DFT results

Within DFT-r2SCAN, substitutional copper on the zinc site in NaZnSeH [R3̄m] (site fraction 1/8) is found to have a M_tot per cell of 1 Bohr magnetons and a maximum site-projected spin moment of 0.338 Bohr magnetons.
Within BLYP, substitutional iridium on the lithium site in LiNbO₂ (lithium niobite) [P6₃/mmc] (with 25% iridium) (remark: doubtful: the moment doesn't fit the electron count, so bands are partly filled on this k-mesh) is found to have a M_tot per cell of 1.833 Bohr magnetons and a maximum site-projected spin moment of 1.662 Bohr magnetons.
Within WC, a neutral vacant iodine site (6-fold site) in barium bismuth iodide (Ba₄BiI₅) [Immm] (30-atom supercell) (remark: doubtful) is found to have a M_tot per cell of 0.000 Bohr magnetons and a maximum site-projected spin moment of 0.000 Bohr magnetons.
A neutral native selenium interstitial in sodium chromium selenide (NaCrSe₂) [P3̄m1] (36-atom supercell) was studied in DFT-PBEsol, where its M_tot per cell equals 27 Bohr magnetons and its maximum site-projected spin moment equals 2.913 Bohr magnetons.
Cd₂Al₇GeAs₈S₂ [Cm] (well-separated dopants) was studied in TM (remark: doubtful), where its M_tot per cell equals 0.170 Bohr magnetons and its maximum site-projected spin moment equals 0.047 Bohr magnetons.
A neutral native bromine interstitial in cesium rubidium bromide (Cs₃RbBr₄) [I4/mmm] (32-atom supercell) was studied in DFT-PBEsol, where its M_tot per cell equals 1 Bohr magnetons and its maximum site-projected spin moment equals 0.433 Bohr magnetons.
A neutral vacant boron site in tantalum manganese boride (TaMnB₄) [P6/mmm] (48-atom supercell) was studied in DFT-PBEsol (remark: doubtful), where its M_tot per cell equals 0.164 Bohr magnetons.
Sb substituting for Ti in Ba2TiO4 [P21/c] (1 in 4) was studied in BEEF-vdW, where its M_tot per cell equals 0.999 Bohr magnetons and its maximum site-projected spin moment equals 0.175 Bohr magnetons.
Substitutional antimony on the tellurium site in WMoSe₃Te [P3̄m1] (site fraction 1/8) was studied in r2SCAN+D3(BJ) (remark: doubtful: the moment doesn't fit the electron count, so bands are partly filled on this k-mesh), where its M_tot per cell equals 0.806 Bohr magnetons and its maximum site-projected spin moment equals 0.091 Bohr magnetons.
A neutral Ba vacancy (site 1 of 3) in Ba3MgTaNbO9 [P3m1] (30-atom cell) was studied in PBEsol+SOC, where its M_tot per cell equals 1.983 Bohr magnetons, its maximum site-projected spin moment equals 0.321 Bohr magnetons and its largest single-atom μ_orb (magnitude) equals 0.004 Bohr magnetons.
Within LAK, a neutral vacant thallium site in sodium thallium indium sulfide (Na₂TlInS₄) [P2/m] (32-atom supercell) is found to have a M_tot per cell of 3 Bohr magnetons and a maximum site-projected spin moment of 0.269 Bohr magnetons.
Substitutional indium on the germanium site in Sr₃GeO₅ [I4/mcm] (site fraction 1/4) was studied in vdW-DF-C09, where its M_tot per cell equals 1 Bohr magnetons and its maximum site-projected spin moment equals 0.224 Bohr magnetons.
Within TASK, neutral antisite magnesium on the selenium sublattice (site 2 of 4) in Mg₃Cd₃Se₄Te₂ [P3m1] (48-atom supercell) (remark: doubtful: the moment doesn't fit the electron count, so bands are partly filled on this k-mesh) is found to have a M_tot per cell of 1.89 Bohr magnetons and a maximum site-projected spin moment of 0.065 Bohr magnetons.
Within BLYP, a neutral Pb vacancy in BaPbCl4 [P4/mmm] (24-atom cell) is found to have a M_tot per cell of 1.936 Bohr magnetons and a maximum site-projected spin moment of 0.182 Bohr magnetons.
Within DFT (LDA), substitutional antimony on the selenium site (site 2 of 2) in ZrSe₂ (zirconium diselenide) [P6₃mc] (site fraction 1/16) (remark: doubtful) is found to have a M_tot per cell of 0.330 Bohr magnetons and a maximum site-projected spin moment of 0.056 Bohr magnetons.
Se substituting for Ag (5-fold site) in Ag6SiSO8 [I41/amd] (1 in 12) was studied in r2SCAN+D3(BJ), where its M_tot per cell equals 1 Bohr magnetons and its maximum site-projected spin moment equals 0.255 Bohr magnetons.
Within DFT-r2SCAN, substitutional copper on the calcium site in calcium indium aluminum fluoride (CaInAlF₆) [P312] (site fraction 1/6) is found to have a M_tot per cell of 1 Bohr magnetons and a maximum site-projected spin moment of 0.779 Bohr magnetons.
Substitutional gallium on the copper site in stannite Cu₂CdSiTe₄ (site fraction 1/8) was studied in DFT-r2SCAN (remark: doubtful), where its M_tot per cell equals 0.370 Bohr magnetons and its maximum site-projected spin moment equals 0.077 Bohr magnetons.
Within SOGGA, substitutional rhodium on the vanadium site in V-Pd compound VPd₃ [Pm3̄m] (site fraction 1/8) (remark: doubtful) is found to have a M_tot per cell of 7.556 Bohr magnetons.
Within PBEsol+SOC, substitutional rhodium on the calcium site in brownmillerite-type dicalcium aluminate (site fraction 1/8) is found to have a M_tot per cell of 0.991 Bohr magnetons, a maximum site-projected spin moment of 0.745 Bohr magnetons and a largest single-atom μ_orb (magnitude) of 0.039 Bohr magnetons.
Within HSEsol, a neutral vacant selenium site (next to 2 Mn and 1 Sn) in manganese tin selenide (MnSnSe₄) [C2/m] (36-atom supercell) is found to have a M_tot per cell of 19.92 Bohr magnetons and a maximum site-projected spin moment of 4.048 Bohr magnetons.
Substitutional lithium on the tin site in cadmium tin selenide (Cd₃SnSe₄) [I4̄2m] (site fraction 1/4) was studied in r2SCAN+D3(BJ) (remark: doubtful), where its M_tot per cell equals 0.105 Bohr magnetons and its maximum site-projected spin moment equals 0.071 Bohr magnetons.
Co substituting for Ni in GdNi2O4 [I41/a] (1 in 8) was studied in DFT-HSE06, where its M_tot per cell equals 33 Bohr magnetons and its maximum site-projected spin moment equals 6.944 Bohr magnetons.
Within DFT-PBEsol, a neutral vacant antimony site (next to 2 Fe and 8 Ti) in titanium iron antimonide (Ti₁₀FeSb₅) [C2] (32-atom supercell) (remark: doubtful) is found to have a M_tot per cell of 0.000 Bohr magnetons.
Substitutional zirconium on the scandium site (site 1 of 2) in MgSc₂GeO₆ [R3] (site fraction 1/14) was studied in r2SCAN+rVV10, where its M_tot per cell equals 0.987 Bohr magnetons and its maximum site-projected spin moment equals 0.290 Bohr magnetons.
Within DFT-PBEsol, substitutional barium on the rubidium site in rubidium palladium hydride (Rb₂PdH₆) [Fm3̄m] (site fraction 1/8) (remark: doubtful) is found to have a M_tot per cell of 0.090 Bohr magnetons and a maximum site-projected spin moment of 0.004 Bohr magnetons.
Substitutional rubidium on the potassium site (6-fold site) in potassium rhenium hydride (K₃ReH₆) [Fm3̄m] (site fraction 1/12) was studied in MS-PBEl, where its M_tot per cell equals 8 Bohr magnetons and its maximum site-projected spin moment equals 1.823 Bohr magnetons.
Within revPBE0, substitutional lead on the aluminum site (site 2 of 5) in GaAl₅As₄Sb₂ [P3m1] (site fraction 1/20) (remark: doubtful) is found to have a M_tot per cell of 0.000 Bohr magnetons and a maximum site-projected spin moment of 0.000 Bohr magnetons.
Substitutional lanthanum on the zirconium site (site 1 of 3) in HfZr₃S₇Se [P3m1] (site fraction 1/9) was studied in r2SCAN+D3(BJ) (remark: doubtful: the moment doesn't fit the electron count, so bands are partly filled on this k-mesh), where its M_tot per cell equals 0.521 Bohr magnetons and its maximum site-projected spin moment equals 0.094 Bohr magnetons.
Within DFT-r2SCAN, a neutral Sc vacancy in LuScB2O6 [R-3] (40-atom cell) is found to have a M_tot per cell of 3 Bohr magnetons and a maximum site-projected spin moment of 0.228 Bohr magnetons.
Within DFT-PBEsol, substitutional chlorine on the selenium site in beryllium silver tin selenide (BeAg₂SnSe₄) [I4̄] (site fraction 1/16) is found to have a M_tot per cell of 0.926 Bohr magnetons and a maximum site-projected spin moment of 0.156 Bohr magnetons.
A neutral Br vacancy (next to 1 Ca and 2 Pb) in a sheet of CaPb2Br6 (27-atom cell) was studied in DFT-PBEsol, where its M_tot per cell equals 1 Bohr magnetons and its maximum site-projected spin moment equals 0.168 Bohr magnetons.